Sc-substituted Rh(110) (one host atom replaced in the top layer) by rev-vdW-DF2 (remark: this method missed its lab check on pure metals; reference state: run without spin, though it may be magnetic) => seg. energy (ref. like site at depth 5.2 Å, negative favors this site) -0.90 eV
Nb_Co in CoSi$_{2}$(110) (Co/Si-terminated, site depth 1.9 Å), Nb moves off-site on relaxation by rev-vdW-DF2 (remark: this method missed its lab check on pure metals; reference state: metastable, as the impurity lies lower away from the site) => seg. energy (ref. like site at depth 3.8 Å, negative favors this site) -0.73 eV
cubic AlSb [#216], Sb-site N at the (111) ISF, defect charge of 0 by PBEsol on rescaled r²SCAN geometries (VASP) (remark: not checked against measurements) => E$_{seg}$ at the site nearest the fault plane, negative for binding -0.005 eV, E$_{seg}$ at the near-fault site favoured by r2SCAN but not by this method, negative for binding 0.008 eV
hexagonal SiC [#186], interstitial He at the (4,2) single Shockley stacking fault on the (0001) plane, 6H polytype, Zhdanov stacking sequence running towards the silicon face, in the 0 charge state by HSE06 on r²SCAN geometries (remark: not checked against measurements) => segregation energy at the lowest site near the fault centre, negative if bound 0.000 eV
cubic ScAl$_{3}$ [#221], substitutional Cu solute on the Al site at a coherent (111) twin boundary, twin and matrix are mirror images by RPBE on rescaled r²SCAN geometries (VASP) (remark: not checked against measurements) => E$_{seg}$ at the site nearest the fault plane, negative for binding -0.093 eV
cubic Nb [#229], substitutional Co solute on the Nb site at a coherent (112) twin boundary, after in-plane rigid-body translation from the ideal configuration by RPBE on r²SCAN geometries (remark: not checked against measurements; this method finds another magnetic state) => E$_{seg}$ at the site nearest the fault plane, negative for binding 0.027 eV, E$_{seg}$ at the near-fault site favoured by r2SCAN but not by this method, negative for binding 0.067 eV
Ni in place of one Mo atom 1.4 Å below the Mo(100) surface by r²SCAN+rVV10 on rescaled rev-vdW-DF2 geometries (remark: the same calculation in rev-vdW-DF2 missed its lab check on pure metals; reference state: run without spin, though it may be magnetic) => seg. energy (ref. like site at depth 4.6 Å, negative favors this site) -0.39 eV
TiN(100) surface with one top-plane N atom replaced by In, In moves off-site on relaxation by r²SCAN+rVV10 on rescaled rev-vdW-DF2 geometries (remark: the same calculation in rev-vdW-DF2 missed its lab check on pure metals; run without spin, though it may be magnetic; reference state: run without spin, though it may be magnetic) => seg. energy (ref. like site at depth 4.3 Å, negative favors this site) -8.57 eV
cubic AlRu [#221], substitutional W on the Ru site at the [001](110) unstable stacking fault by RPBE on r²SCAN geometries (remark: not checked against measurements; the straight path's top, though a path that relaxes sideways is lower) => E$_{seg}$ at the near-fault site favoured by r2SCAN but not by this method, negative for binding -0.074 eV
cubic BP [#216], substitutional Ca solute on the B site at a coherent (111) twin boundary, rotational twin, charge state -1 by r²SCAN (VASP) (remark: not checked against measurements; uncertain by about 0.005 eV from the potential step across the fault) => dopant segregation energy at the site closest to the fault plane, taken from the side of the polar fault with the lower dopant energy, negative values meaning segregation is favored -0.028 eV, minimum segregation energy over sites near the planar fault, for the side of the polar fault on which the defect has the lower energy, negative if bound to the fault -0.475 eV